Q: What does r2SCAN give for Al diffusion along the Σ11 (113)[1$\bar{1}$0] symmetric tilt grain boundary in fcc Cu (remark: this method missed its lab check)?
A: The energy difference between substitutional Al and the most stable state of Al there is 0.00 eV, the energy of the Al_Cu–v_Cu pair above the most favourable Al configuration there is 0.97 eV and the ΔE of the Al interstitial or interstitialcy vs. the most stable Al configuration there is 2.03 eV.